Calculated properties

Cs2TiP2 (Ibam), neutral H interstitial (H_i), simulation box of 30 atoms by r2SCAN+D3(BJ)-ATM => net magnetic moment of the simulation cell (spin only) 1 Bohr magnetons, maximum site-projected spin moment 0.436 Bohr magnetons
Hg3AsPCl2 (P1) by rev-vdW-DF2 => E_mix (ref. Hg3As2Cl2 and Hg3P2Cl2, both P-1) 4.795 meV atom⁻¹
V9Se8 (P1), substitutional Bi impurity at the Se site (Bi_Se) (site 2 of 8), sublattice concentration 1/16 by AM05 => density of states within about 0.4 eV of the Fermi energy 0.707 states/eV per atom
MnCo8 (I4/mmm), (0 0 1) face, 6.9 Å thin film by PET-OMat-S (machine-learned potential) => surface energy γ 2.53 J/m^2
Mn2Fe4CoNiPd4 (Pmm2) by HSE03 => theoretical E_g 0.00 eV
Tl2Cu2GeTe4 (Fmm2), (1 1 0) face, 8.3 Å thin film by HISS => theoretical E_g 1.64 eV
low-temperature orthorhombic NaCN (Pmmn), (001) surface, 4.9 Å film by PBEsol => ionization potential 7.03 eV
MgScGa (P31m), substitutional Sn impurity at the Ga site (Sn_Ga) (next to 6 Mg and 3 Sc), sublattice concentration 1/9 by MACE-MPA-0 (machine-learned potential) => substitutional energy 0.11 eV
SrPtWO6 (P312), (11-20) face, 5.2 Å thin film by PET-OMAD-S (machine-learned potential) => surface energy γ 0.85 J/m^2
YSc2Pd3 (P4/mmm), (1 0 1) face, 9.4 Å thin film by r²SCAN => mean nearest-neighbour distance 2.761 Å, film thickness (nucleus to nucleus) 8.066 Å, shortest nearest-neighbor distance 2.657 Å
ZrTi3Nb3, thin (001)-oriented layer, roughly 15 angstroms thick, using the ordered phase's crystallographic axes, outermost zirconium atoms replaced by tantalum by OFR2 => density of states within about 0.2 eV of the Fermi energy 1.398 states/eV per atom
Ba2SiGeTe6 (P1) by PET-OMAD-S (machine-learned potential) => volume 35.3 Å³ per atom
CsReF6 (R-3), substitutional Br impurity at the F site (Br_F), sublattice concentration 1/18 by LDA => theoretical largest E_g near the Fermi energy 1.894 eV, theoretical energy of the lowest unoccupied state relative to the highest occupied state 0.000 eV
Mn3RhN (P-4m2), substitutional Ni impurity at the Rh site (Ni_Rh), sublattice concentration 1/8 by r²SCAN => substitutional energy 0.79 eV
Ag2MnSnS4 (I-4), substitutional Sb impurity at the Sn site (Sb_Sn), sublattice concentration 1/4 by optPBE-vdW (remark: doubtful) => net magnetic moment of the simulation cell (spin only) 0.333 Bohr magnetons, maximum site-projected spin moment 4.131 Bohr magnetons
MgAl2Se4 (I-42m), As substituting for Se, 1 in 20 by HSE06 (remark: doubtful) => theoretical largest E_g near the Fermi energy 1.666 eV